First-principles data

We ran DFT (PBEsol) on a potassium-for-strontium substitution (K_Sr) in SrLaPd2As2 [P-3m1] (sublattice concentration 1/4) (remark: doubtful) and found that its DOS within ~0.4 eV of EF is 0.393 states/eV per atom. When a boron-for-nitrogen substitution (B_N) (site 2 of 5) in Zr3Ti5N8 [F222] (sublattice concentration 1/16) is calculated with DFT (PBEsol), the DOS within ~0.4 eV of EF is 0.397 states/eV per atom.